Si: the Si(001) surface with 1 Ge, 4 O and 1 H added, and 1 Si removed, structure b8ce52 by r²SCAN -> total energy change from the initial state -5.68 eV
SiC: 4H-SiC with 3 Si added and 2 C removed, structure ed0d0a by PBEsol -> total energy change from the initial state -1.99 eV
HfO2: monoclinic HfO2 with 2 C and 1 N added, and 1 O removed, in charge state +1, structure cf6d2d by PBEsol -> total energy change from the initial state -2.34 eV
Ge: germanium with 2 C added and 3 Ge removed, structure 0c2f40 by PBEsol -> total energy change from the initial state -0.07 eV
BN: monolayer hexagonal BN with 2 N removed, structure debe3f by r²SCAN -> total energy change from the initial state -1.68 eV
configuration 684651 of TiN(001) with 1 more O, 2 more H and 1 fewer Ti than the pristine surface by PBEsol -> total energy change from the initial state 0.53 eV
Al2O3: α-Al2O3 with 1 C, 1 N and 1 H added, and 1 Al removed, in charge state −1, structure f5b1d7 by PBEsol -> total energy change from the initial state -6.82 eV
AlN: AlN with 2 C and 1 H added, structure 0beba0 by PBEsol -> total energy change from the initial state 0.49 eV